Simulation summary

Hf-site Al adjacent to Hf-site Mg in o-hafnium dioxide in Pca2₁ was studied in HSE (remark: the host may rearrange around Al_Hf–Mg_Hf(-1)), where its net spin moment (charge -1) equals 0 μB.